Computed values

tetragonal Nb4CrN5(001) (I4/m), 4.3 Å thick layer
functional: HSE06
work function: 2.72 eV

tetragonal Zr3In2Al(110) (P4/mmm), 4.4 Å thick layer
functional: LDA
work function: 3.90 eV

monoclinic ordered In0.5Al0.5Sb(010) (Cm), 11.2 Å thick layer
functional: r²SCAN+D3(BJ)
work function: 4.39 eV

α-MoB2 (P6/mmm), (11-20) surface, 4.5 Å film
functional: r²SCAN
work function: 5.22 eV

trigonal BaLa2Se3(10-10) (P-3m1), 3.8 Å thick layer
functional: HSE06
work function: 2.98 eV

tetragonal Pt2PdNi6(100) (P42/mnm), 7.7 Å thick layer
functional: optPBE-vdW
work function: 4.98 eV

Y6CoCu5 (Immm), (001) surface, 21.6 Å film
functional: r²SCAN+rVV10
work function: 3.31 eV

trigonal Ti2NbRu6Al3(10-10) (P-3m1), 7.4 Å thick layer
functional: optPBE-vdW
work function: 4.32 eV

trigonal Mg6Ir2Ag(11-20) (P-3m1), 4.5 Å thick layer
functional: HSE06
work function: 3.36 eV

monoclinic Ti3InN(010) (C2/m), 6.2 Å thick layer
functional: HSE06
work function: 3.82 eV

tetragonal NiAgCu5(100) (I4mm), 5.3 Å thick layer
functional: PBEsol
work function: 4.53 eV

tetragonal Zr4CoPt(100) (I422), 9.7 Å thick layer
functional: PBEsol
work function: 3.08 eV

tetragonal TiTaNbRu3(110) (P4mm), 4.3 Å thick layer
functional: PBEsol
work function: 4.46 eV

hexagonal SrCu3Si2(10-10) (P63/mmc), 10.4 Å thick layer
functional: PBEsol
work function: 4.20 eV

monoclinic CoPt3Ni2(100) (C2/m), 12.9 Å thick layer
functional: PBEsol+SOC
work function: 5.34 eV

Mo2Ru5 (R-3m), (0001) surface, 15.5 Å film
functional: r²SCAN+D3(BJ)-ATM+SOC
work function: 4.75 eV

NbPd2 (Immm), (010) surface, 11.7 Å film
functional: r²SCAN
work function: 4.33 eV

hexagonal ThCd2(11-20) (P6/mmm), 7.5 Å thick layer
functional: r²SCAN+D3(BJ)-ATM
work function: 3.96 eV

Sc4Zn (I4/mmm), (101) surface, 6.4 Å film
functional: HSE06
work function: 2.83 eV

tetragonal YTiGe(100) (I4/mmm), 4.0 Å thick layer
functional: PBEsol
work function: 3.31 eV

C14 TiCr2(10-10) (P63/mmc), 12.5 Å thick layer
functional: vdW-DF2
work function: 4.28 eV

monoclinic Zr2VN2(110) (C2/m), 8.2 Å thick layer
functional: HSE06
work function: 2.80 eV

cubic Mn4GeS8(001) (F-43m), 4.6 Å thick layer
functional: LDA
work function: 5.07 eV

tetragonal Pt4Ag5(100) (I4/mmm), 8.5 Å thick layer
functional: r²SCAN
work function: 4.59 eV

hexagonal KVSe2(11-20) (P63/mmc), 8.7 Å thick layer
functional: WC
remark: doubtful: the cells may differ in a second way, such as a distortion that only some of them made, so their differences needn't come from the stated change
work function: 2.79 eV

orthorhombic PtSbSe(010) (Pmn21), 10.3 Å thick layer
functional: optB88-vdW
work function: 4.36 eV

orthorhombic TiTaMo4(010) (Cmmm), 9.5 Å thick layer
functional: HSE06
work function: 3.92 eV

α-CV2(001), 7.5 Å thick layer
functional: HSE06
work function: 3.25 eV

tetragonal TaPt2(001) (I4/mmm), 8.4 Å thick layer
functional: HSEsol
work function: 5.58 eV

Ag4Al3 (Immm), (100) surface, 7.6 Å film
functional: PBEsol+D3(BJ)
work function: 4.31 eV

TaV5W6, (001)-oriented film, film thickness ~13 Å, {110}-oriented with respect to the parent cubic axes, Hf in place of the outermost V
functional: PBEsol
work function: 4.78 eV

NbCo4Al5 (P4/mmm), (110) surface, 4.0 Å film
functional: HSE06
work function: 4.44 eV